HLE17 gives rhombohedral magnesium gallium tin oxide MgGa2SnO6 (R3, #146) an average electron effective mass of 0.29 mₑ. PBEsol predicts that Ag2In2STe3 (C2) (at 3 GPa) has an average electron effective mass of 0.07 mₑ. vdW-DF-cx gives rhombohedral PbSrPBr (R3m, #160) (+1.5% [1-100] uniaxial strain) an average electron effective mass of 0.29 mₑ. r2SCAN predicts that rhombohedral magnesium indium hafnium oxide MgIn2HfO6 (R-3, #148) has an average electron effective mass of 0.35 mₑ. r2SCAN predicts that cubic strontium bismuth tantalum oxide Sr2BiTaO6 (Fm-3m, #225) (keeping the Ba2BiTaO6 lattice) has an average electron effective mass of 0.60 mₑ. PBEsol+U gives PbTiP2O8 (C2/m) (remark: doubtful) an average electron effective mass of 2.09 mₑ. PBEsol gives orthorhombic rubidium sodium tantalum oxide RbNaTa2O6 (Amm2, #38) (keeping the KNaTa2O6 lattice) an average electron effective mass of 0.39 mₑ. r2SCAN predicts that orthorhombic K3NbO2SeS (Cmm2, #35) has an average electron effective mass of 1.40 mₑ. r2SCAN gives orthorhombic Ga6AlPSb6 (Imm2, #44) (under biaxial strain of -1% in the (001) plane) (remark: doubtful) an average electron effective mass of 0.06 mₑ. r²SCAN+D3(BJ) predicts that α-krypton difluoride (at 1.5 GPa) has an average electron effective mass of 0.99 mₑ. r2SCAN gives Pb2SnS2Te (P-3m1) (remark: doubtful) an average electron effective mass of 0.14 mₑ. vdW-DF predicts that trigonal InScB2N4 (P3m1, #156) has an average electron effective mass of 0.40 mₑ. MS2 gives paraelectric barium monoaluminate (+2.4% strain along the [0001] axis, no transverse cell relaxation) an average electron effective mass of 0.44 mₑ. HSE06 predicts that orthorhombic aluminum tetraoxycarbide (Cmc21, #36) (under biaxial strain of -1% in the (001) plane) has an average electron effective mass of 0.40 mₑ. r²SCAN+D3(BJ) gives rhombohedral CIN (R3m, #160) an average electron effective mass of 0.91 mₑ. PBEsol gives MgWN2 (P63/mmc) (remark: doubtful) an average electron effective mass of 0.46 mₑ. rev-vdW-DF2 gives Ga7AlTe3Se5 (P3m1) (+0.75% biaxial strain in the (0001) plane) (remark: doubtful: the gap is so narrow that the bands may be inverted) an average electron effective mass of 0.06 mₑ. r²SCAN-L gives C8H6N2O2S4 (P-1) an average electron effective mass of 1.19 mₑ. vdW-DF2 gives monoclinic carbon tetrabromide (at 6 GPa) an average electron effective mass of 1.64 mₑ. PBEsol predicts that trigonal ScPbIO6 (P312, #149) has an average electron effective mass of 0.68 mₑ. HSE06+D3(BJ) gives orthorhombic CH3Cl3Sn (Pnma, #62) (under +1.2% shear between [001] and [010]) an average electron effective mass of 0.70 mₑ. r²SCAN+D3(BJ) predicts that triclinic C10H10Cl2CdN6O2 (P-1, #2) (under biaxial strain of +1.2% in the (001) plane) (remark: doubtful) has an average electron effective mass of 4.13 mₑ. r²SCAN+rVV10 gives monoclinic MnS6F2 (C2/m, #12) an average electron effective mass of 0.89 mₑ. HSE06 gives InBiSb2O8 (I-4) an average electron effective mass of 1.18 mₑ. BEEF-vdW gives rhombohedral lead zinc sulfide Pb2Zn3S5 (R3m, #160) (at 3 GPa) an average electron effective mass of 0.85 mₑ. rVV10 gives AsOF (Cc) (+2% biaxial strain in the (100) plane) an average electron effective mass of 0.76 mₑ. MS2 gives Li2MnSiSe4 (I-42m) an average electron effective mass of 1.75 mₑ. r2SCAN predicts that LiAgAuTaTe4 (P222) has an average electron effective mass of 0.90 mₑ. r2SCAN predicts that rhombohedral Cs3Rb2AuBiSb (R3m, #160) has an average electron effective mass of 0.20 mₑ. LAK gives Ca3SO6 (R-3) (on the lattice of Ca3SeO6) an average electron effective mass of 0.50 mₑ. r²SCAN+D4 gives rhombohedral lutetium aluminum hydride LuAlH6 (R-3m, #166) (at 2 GPa) an average electron effective mass of 0.29 mₑ. rev-vdW-DF2 predicts that monoclinic ordered AlSe0.25S0.75 (Cm, #8) (remark: doubtful) has an average electron effective mass of 0.45 mₑ.